## MnPt4Zn3 in I4/mmm, (001) surface, ending in half a plane of Zn over 2 Pt
r2SCAN meta-GGA results
surface energy γ: 1.76 J m⁻²